{"compound": "Pt₃AgGa₂", "space_group": "P4/mmm", "method": "PBEsol", "bulk modulus B_0 [GPa]": 191}
{"compound": "PdCr2Te4", "space_group": "C2/m", "method": "rMS-RPBEl", "remark": "not the ground state", "net magnetization [Bohr magnetons per atom]": 0.83}
{"compound": "Hg₅STe₄", "space_group": "Imm2", "system": "under biaxial strain of +2% in the (010) plane", "method": "r2SCAN", "maximum distance from Hg to its first-shell neighbors [Å]": 2.883, "lattice strain perpendicular to the (010) planes [%]": -1.718}
{"compound": "Si₂H₂Cl₄", "space_group": "P2₁/c", "system": "uniaxially strained by +1% along [001]", "method": "MS-PBEl", "remark": "doubtful", "electron band mass [mₑ]": 2.02}
{"compound": "Nb2Ir3Co3", "space_group": "P-6m2", "method": "r2SCAN", "formation enthalpy [eV per atom]": -0.38}
{"compound": "Ni₁₂AlP₃", "space_group": "P4/mmm", "method": "HSEsol", "cell volume per atom [Å³/atom]": 10.1}
{"compound": "CoSnF₆", "space_group": "R3̄", "method": "HSE06", "maximum site-projected spin moment [Bohr magnetons]": 2.794}
{"compound": "Zr₃Ru", "space_group": "Pm3̄n", "method": "TASK", "reflectance at 589 nm [%]": 62.30, "optical constant n at 589 nm": 3.893, "optical constant k at λ = 589 nm": 4.166, "optical constant n at 193 nm": 1.363, "optical constant k at λ = 193 nm": 2.369}
{"compound": "YPtAu₄", "space_group": "F4̄3m", "method": "HSE06", "cell volume per atom [Å³/atom]": 19.0}
{"compound": "SiGe", "space_group": "Pnnm", "method": "r2SCAN", "cell volume per atom [Å³/atom]": 21.3}
{"compound": "GdNiO2", "space_group": "R-3m", "method": "MGGAC", "density of states within about 0.2 eV of the Fermi energy [states/eV per atom]": 1.108, "avg. Fermi velocity v_F [10⁵ m/s]": 0.881, "spin polarization near the Fermi level [%]": 100, "maximum site-projected spin moment [Bohr magnetons]": 6.781}
{"compound": "α-zinc pyrovanadate", "system": "pressurized to 4.5 GPa", "method": "PBEsol", "electron band mass [mₑ]": 1.34}
{"compound": "C₅H₅NO₃S", "space_group": "P2₁/c", "system": "pressurized to 4 GPa", "method": "rVV10", "remark": "doubtful", "hole conductivity effective mass (directional harmonic mean) [mₑ]": 5.886}
{"compound": "Fe₂CoNiB₄", "space_group": "Pm", "system": "Amm2 ordering", "method": "r2SCAN", "cell volume per atom [Å³/atom]": 7.8}
{"compound": "NbWRu2Ni2", "space_group": "Imm2", "method": "HSE06", "formation enthalpy [eV per atom]": 0.08}
{"compound": "W₂MoVTe₈", "space_group": "P3m1", "system": "under biaxial strain of +1.5% in the (0001) plane", "method": "rev-vdW-DF2", "cell volume per atom [Å³/atom]": 25.8}